DFT results

Co5Ga4Ge in R-3m
functional: r2SCAN
volume: 12 Å³ per atom

WB₂ in Pmmn, (110)-oriented surface
functional: r2SCAN
work function: 4.7 eV

TiVN2 in R-3m
functional: PBEsol
volume: 9 Å³ per atom

Ba₃YIn₂O₄ in P-42₁m
functional: r2SCAN
bulk modulus: 54 GPa

La₈Sc₈SbAsSe₂₀Br₂ in P1, (01-1)-oriented surface
functional: r2SCAN
surface energy: 0.6 J/m²

In₁₃Ge₂B₂As₁₅S₆₄ in P1
functional: r2SCAN+rVV10
magnetic moment: 0.0 μB per atom

TiTaNbC3 in Imm2
functional: r2SCAN
bulk modulus: 305 GPa

Ca6Zr7Tc(BO3)14 in P1
functional: HSE06
theoretical band gap: 1.5 eV

TaV₃Ru₆ in P2₁/m, (001)-oriented surface
functional: r2SCAN
surface energy: 2.9 J/m²

ordered Hg₀.₅Zn₀.₅GeP₂ in I-42m, (100)-oriented surface
functional: r2SCAN
surface energy: 0.7 J/m²

Mn3O2(TeO3)2 in C2/m
functional: r2SCAN+U+rVV10
density: 5.12 g/cm³
energy above competing phases: 53 meV/atom

Li₆CdZn₅V₅SbO₂₄ in P1
functional: PBEsol
density: 3.67 g/cm³

Li₁₈CaMg₂Hf₆Zr₆N₂₄ in P-3m1
functional: HSE06
theoretical band gap: 2.1 eV

Ti₃GaO in Cmcm, (001)-oriented surface
functional: RPA, on RPBE's structures
adsorption energy of CO in the RPA: -2.41 eV

Rb3As2Br9 in P-3m1
functional: r2SCAN+rVV10
bulk modulus: 18 GPa

YBi3O6 in R-3, Pb on Bi's site
functional: derived from HSE06, and from the study of a defect (r2SCAN, against HSE06's band edges)
distance of the dopant's acceptor level from the nearer band edge: 1.05 eV

chalcopyrite BeSiN₂ in I-42d
functional: HSE06
theoretical least direct gap: 4.87 eV
density: 3.27 g/cm³
measured: BeSiN2 (wurtzite, P63mc): density 3.24 g/cm³ (X-ray density)

Al₃VO₆ in Pna2₁
functional: r2SCAN+U
shear modulus: 106 GPa
Young's modulus: 273 GPa

BaGdO₃ in R-3c
functional: r2SCAN
largest atomic moment: 6.64 μB
magnetisation: 0.84 T
size of the spin polarisation at Fermi level: 100 %
lead of parallel spins over the best other order: 64 meV per magnetic atom

CuBS₂ in Pna2₁
functional: r2SCAN
bulk modulus: 121 GPa

Hf3S in Cmcm
functional: r2SCAN
density: 12.57 g/cm³
energy above competing phases: 94 meV/atom
cohesive energy: 6.34 eV/atom
states at Fermi level: 0.56 per eV per atom

ordered Mg₀.₂Hg₀.₈Se₀.₂S₀.₈ in I-4
functional: r2SCAN
shear modulus: 15 GPa
Young's modulus: 42 GPa

Sc₂B₂I in P6₃/mmc
functional: r2SCAN
volume: 15 Å³ per atom

Ca₃PbSe₄ in P2/c
functional: r2SCAN
volume: 27 Å³ per atom